Formula	Symmetry	Case	Method	Remark	Calculated electronic band gap [eV]
SnIBr2	C2/m	biaxially strained by -1% in the (001) plane	r2SCANh	-	2.9
NiMo2	I4/mcm	-	LDA+SOC	-	0.0
Cu2Pt2Co3	C2/m	-	HSE06 hybrid DFT	-	0.0
In7P2As4Sb	R3m	at 2 GPa	N12	-	0.0
MgB2GeO6	R-3	-	HSE06 hybrid DFT	-	6.7
Al2MgO4	R3m	-	GW (G0W0@r2SCAN)	-	7.7
AgZr2Hf	P4/mmm	+2% biaxial strain parallel to (110), zero out-of-plane strain	OFR2	-	0.0
hexagonal NiSrO3	-	under 3 GPa pressure	HSE06 hybrid DFT	-	3.0
ScAgSiSe4	I-4	-	r2SCAN-L	-	1.6
Y3AlTe6	R-3	at 4 GPa	GW (G0W0@HSE06)	-	0.9
C6H8N2	P21/c	-	TASK	-	3.1
BiAuTe	C2/c	biaxially strained by +1.6% in the (001) plane	HSE06 hybrid DFT	-	0.5
Pd2Ta5	I4/mmm	-	DFT (PBEsol)	-	0.0
InNiCoSb	Pmma	biaxially strained by +1.5% in the (100) plane	HSE06 hybrid DFT	-	0.0
C30H32N2O2	P-1	at 2 GPa	DD-RSH-CAM	-	2.0
TiVRh	P2/c	+1.5% biaxial strain in the (001) plane	HSE06 hybrid DFT	-	0.0
C12H12Br4CuN2	P-1	at the lattice parameters of C12H12Cl4CuN2	r2SCAN+D3(BJ)	doubtful: a missing or small moment may come from starting with too little spin, or none	0.0
NiCo3Fe4	I4/mmm	-	DFT (PBEsol)	-	0.0
AlAgSTe	I212121	-	DFT-LDA	-	0.9
Ni8RhMo2	C2/m	-	HSE06 hybrid DFT	-	0.0
C2ZnN2	I-42d	under 4 GPa pressure	rVV10	-	4.8
Bi2Y4Se9	P-1	-	r2SCAN+D3(BJ)	-	1.9
SnMn4Sr2Si3	Amm2	-	HSE06 hybrid DFT	-	0.0
H6VO3F3	R3m	under 1.5 GPa pressure	r2SCANh	-	2.7